| crystal | theory | remark | result |
|---|---|---|---|
| interface of In0.25Al0.1875Ga0.5625As with GaAs0.75Sb0.25 on a (001) GaAs substrate | HSE06 + SOC | - | conduction band offset Ec(GaAs0.75Sb0.25) − Ec(In0.25Al0.1875Ga0.5625As) 0.0627 eV; valence band offset Ev(In0.25Al0.1875Ga0.5625As) − Ev(GaAs0.75Sb0.25) -0.386 eV; calculated band gap of In0.25Al0.1875Ga0.5625As 1.26 eV; calculated band gap of GaAs0.75Sb0.25 0.941 eV |
| ZrC(001) with a Mo(110) overlayer | r2SCAN+rVV10 | - | work of separation 3.46 J/m2; metal–substrate work of adhesion Wa (not exceeding 2σ_metal) 3.46 J/m2; wetting angle 88.4 degrees; interfacial distance 1.69 Å |
| VNi3(001) deposited on RuSi(100) | r2SCAN+rVV10 | - | shortest interatomic distance across the interface 2.30 Å; interface dipole potential step ΔV 0.117 eV |
| Fm-3m Pt(100) on Fd-3m ZnAl2O4(100), fit 4 | r2SCAN+rVV10 with HSE06 band edges | this method failed a lab check: a barrier's change between two metals on one substrate | barrier height ΦBn 1.43 eV; barrier height ΦBp 4.61 eV |
| Ge0.875Sn0.125/Si0.90625Sn0.09375 on Ge0.9375Sn0.0625(001) | HSE06 + SOC | - | valence band offset Ev(Ge0.875Sn0.125) − Ev(Si0.90625Sn0.09375) 0.547 eV; calculated band gap of Si0.90625Sn0.09375 0.405 eV |
| FeAs2(001)/CuGaS2(101) stack | r2SCAN+rVV10 with HSE06 band edges | - | valence band offset Ev(FeAs2) − Ev(CuGaS2) 0.187 eV; conduction band offset Ec(FeAs2) − Ec(CuGaS2) -0.673 eV |
| vertical MoTe2/SnSe2 heterostructure of monolayers | r2SCAN+rVV10 | unreliable, as it has next to no gap | binding energy Eb 15.0 meV/Å^2; interlayer distance 3.68 Å; potential step due to the interface dipole -0.204 eV |
| LaH2(111) deposited on Sb(0001) | r2SCAN+rVV10 | - | work of separation 0.835 J/m2; shortest interatomic distance across the interface 2.95 Å; contact potential difference V_CPD -1.45 eV |